* bare Si(100), with buckled dimers (p(2×2)), C atom (bonded to 2 H, O and C; C-O 1.50 Å, C-C 1.50 Å) of intact adsorbed Si(OEt)4, coverage 0.85 per nm²: PBEsol ΔSCF on r2SCAN+rVV10 geometries (remark: not checked against measurements; at best metastable, as a reacted form is lower; less sure, as electrons probably drifted into a level that the hole pulls down) core-level C 1s binding-energy shift (relative to C bonded to 2 H, O and C in gaseous Si(OEt)4) -0.15 eV